Q: What does LAK on r2SCAN geometries give for an O atom (bonded to 2 Ga and 1 Zn; 3.85 Å from the defect) at interstitial H (charge +1; as a hydroxyl; nearest metals Ga at 2.3 Å, Zn at 2.4 Å, Zn at 2.8 Å, Ga at 3.0 Å and Ga at 3.3 Å) in amorphous Ga-Zn mixed oxide with a molar Ga-to-Zn ratio of 5:1 (remark: such values missed their lab check; a learned potential made the glass)?
A: The quadrupole coupling C_Q of ¹⁷O is 6.29 MHz.

Task: estimate the r2SCAN result for GaN in the P63mc structure containing 6.1×10²⁰ mercury impurities per cubic centimeter on 1.39% of the gallium lattice positions (periodic array of neutral dopants, at the undoped r2SCAN lattice, no spin-orbit coupling) (remark: not checked against measurements; its carriers are neither clearly free nor bound).
Answer: magnetic moment per dopant 0.98 μB, magnetic moment on Hg 0.07 μB and magnetic moment on Hg's neighbors 0.40 μB

Q: What does harmonic transition-state theory on optB88-vdW//rev-vdW-DF2 give for the fragmentation Ta(CH$_{3}$)$_{2}$(NH)(a) → Ta(CH$_{3}$)$_{2}$(a) + NH(a) on (10$\bar{1}$1)-oriented ε-TaN with nitrogen termination (remark: the same calculation in rev-vdW-DF2 missed its lab check on barriers; the saddle has no imaginary mode on a rigid slab)?
A: The log10 of the forward rate constant in s⁻¹ (200 °C) is 1.6, the log10 of the forward rate constant in s⁻¹ (300 °C) is 3.5, the log10 of the forward rate constant in s⁻¹ (400 °C) is 4.9 and the log10 of the backward rate constant in s⁻¹ (300 °C, per site at unit coverages) is 8.1.

Q: What does PBEsol give for the solute Pt on the (111) surface of Cu (space group Fm-3m) (unreconstructed, with the A step (close-packed, with a square microfacet), on the vicinal (557) surface with terraces 12.4 Å wide, one Pt per 7.6 Å of step) (remark: the same calculation in r2SCAN+rVV10 missed its lab check)?
A: The binding energy to the step (from its best terrace site to its best step site, positive if it gathers at steps) is 0.06 eV, the change in the step energy per length (on moving the Pt from the terrace to the step) is -7 meV/Å, the log10 of the ratio of its best step site's occupancy to its best terrace site's (dilute Boltzmann estimate at 25 °C) is 0.9, the log10 of the ratio of its best step site's occupancy to its best terrace site's (dilute Boltzmann estimate at 200 °C) is 0.6 and the log10 of the ratio of its best step site's occupancy to its best terrace site's (dilute Boltzmann estimate at 400 °C) is 0.4.

Task: estimate the RPBE on r2SCAN geometries result for the recoil ejection of Al from the surface of AlN(0001) covered with ¾ F per top-layer Al (kick along the outward normal to the Al atom, which has 3 Al-N and 2 Al-F bonds to the surface and lies 1.69 Å below the highest atom, 1.00 nm² cell at 0 K) (remark: not checked against measurements).
Answer: frozen-atom removal energy (to take neutral Al far away with every atom frozen) 12.34 eV

Task: estimate the ωB97M-V with measured sublimation enthalpies and rev-vdW-DF2's formation energy of the solid result for the reaction CoCp2(g) + Si2H6(g) → CoSi2(s) + 5 C2H2(g) + 3 H2(g) (remark: this method missed its lab check).
Answer: reaction enthalpy at 298 K 6.84 eV

Task: estimate the HSE06 on r2SCAN geometries result for ZnSe (F-43m) at a substitutional Li doping level of 6.9×10²⁰ cm⁻³ (Zn-site dopant fraction x = 3.12%) (periodic array of neutral dopants, at the undoped r2SCAN lattice, no spin-orbit coupling) (remark: not checked against measurements).
Answer: number of free holes per dopant 1 and calculated band gap of the undoped host 2.381 eV

Task: estimate the PBEsol ΔSCF on r2SCAN+rVV10 geometries result for a Xe atom (no bond to the surface) of reacted XeF2 (split into Xe (with no bond to the surface), CH3F (with CH3 from the slab, with no bond to the surface) and F (on Si)) on CH$_{3}$–Si(111) with 100% coverage of the atop sites (coverage 0.87 per nm²) (remark: not checked against measurements; other products may be lower).
Answer: core-level Xe 3d5/2 binding-energy shift (relative to Xe bonded to 2 F in gaseous XeF2) -4.20 eV

Q: What does optB88-vdW//rev-vdW-DF2 give for the reaction Ti(N(CH3)2)4* → Ti(CH3NCH2)(N(CH3)2)3* + H* on Si-terminated C54-TiSi2(111) precovered with 13.2 H per nm² (1.82 nm² cell) (remark: the same calculation in rev-vdW-DF2 missed its lab check on clean surfaces' barriers; the surface itself rearranges; the layer rearranges into a lower form than its reference; the layer has a lower arrangement that the search missed; counts from the reactant's rearranged layer; the search may have missed a lower arrangement of the layer; may include a further rebuilding of the surface)?
A: The activation barrier from the adsorbed reactant is 1.52 eV.

Q: What does r2SCAN give for vacancy-assisted platinum migration in copper dialuminide (CuAl$_{2}$) (space group I4/mcm) (starting from Pt on Al's site and a vacancy of Al, whose lowest pair has Pt moved to Cu's site, rich limits set by the pure elements or spontaneous vacancies, ignoring other compounds) (remark: this method missed its lab check; diffusion in real samples may be far faster)?
A: The activation energy of diffusion with equilibrium vacancies (Cu-rich) is 1.79 eV and the activation energy of diffusion with equilibrium vacancies (Al-rich) is 2.03 eV.

Q: What does ωB97M-V/SMD//B3LYP-D4 with 12 explicit outer waters plus a DLPNO-CCSD(T) correction found without them give for the aqueous equilibrium [Ge(OH)4] + C6H6O ⇌ [Ge(C6H5O)(OH)3(H2O)] (ligand, in any protonation state: phenolate) (remark: not checked against measurements, and ωB97M-V/SMD's mean absolute error on binding constants is 2.5 log units)?
A: The log10 of the equilibrium constant at 25 °C is -3.9.

Q: What does r2SCAN on r2SCAN+rVV10 geometries give for a surface Ga atom (bonded to 4 O, and to O of the adsorbate; 1.9 Å below the adsorbate-free surface's top heavy atom) beside reacted atomic O (turned into HO2 (with OH from the slab, on Ga)) on hydroxyl-covered β-Ga$_{2}$O$_{3}$(010) slab with 5.8 terminal and 5.8 bridging OH per nm² of surface (coverage 0.73 per nm²) (remark: other products may be lower)?
A: The Bader charge of Ga (ground state) is 1.94 e and the Bader charge of Ga (with the core hole, counting its charge) is 2.32 e.

Q: What does PBEsol on r2SCAN geometries give for the recoil ejection of Ni from the surface of pristine nickel (111) surface (kick along the outward normal to the Ni atom, which has 9 Ni-Ni bonds to the surface and is outermost, 0.62 nm² cell at 0 K) (remark: the same calculation in r2SCAN missed its lab check on differences between elements' cohesive energies)?
A: The frozen-atom removal energy (to take neutral Ni far away with every atom frozen) is 6.76 eV.

Q: What does r2SCAN give for migration of the complex of substitutional In and a vacancy on Ni sites along the Σ3 (111) symmetric tilt grain boundary about [1$\bar{1}$0] in CsCl-structured NiAl (remark: not checked against measurements; a lower path may exist)?
A: The migration barrier (along [1-10]) is 3.00 eV, the migration barrier (along [11-2]) is 3.00 eV, the migration barrier in the easiest direction minus the bulk's is 0.26 eV and the migration barrier in the easiest direction minus the bulk's, plus the segregation energy is -1.46 eV.

Task: estimate the DD-PBE0 result for O-site Cl in amorphous In-Ga mixed oxide ([In]:[Ga] = 1:2) (at an O site originally bonded to Ga at 1.86 Å, Ga at 1.87 Å, Ga at 2.06 Å) (remark: a learned potential made the glass; not checked against measurements; one site in one model; includes a lasting rearrangement of the glass).
Answer: Fermi level, counted upwards from the conduction band minimum, at which the ion takes two electrons and parts into a neutral O vacancy and a distant ion (charge +1) 0.44 eV

Task: estimate the r2SCAN+rVV10 result for one N2 molecule in amorphous hydrogenated silicon-rich nitride (SiN:H) with 13 atomic percent hydrogen (simulation cell Si$_{52}$N$_{56}$H$_{16}$) (at one cell's lowest site, centred 2.39 Å from the nearest atom of the undisturbed glass, closest contact N to H 2.32 Å, at rest) (remark: the glass is a bond-switching model; for the intact gas, which may also react with the glass).
Answer: Bader charge of the molecule -0.07 e, bond length in the molecule 1.115 Å, largest displacement of an atom of the glass 0.20 Å and strain energy of the glass 0.05 eV